First-principles data

With hybrid DFT (HSE06), we obtain for a N dopant on an O site adjacent to a N dopant on an O site (N(O)–N(O)) in InGaZnO4 (space group P2/m) (cation-ordered phase, lowest-total-energy configuration at each defect charge) (remark: the spin is unsure; not checked against measurements) a relaxation volume ΔV_rel of the +2 charge state, Fermi energy at the valence band edge of 13.4 Å3 and a relaxation volume for q = +2, EF at the CBM of 20.8 Å3.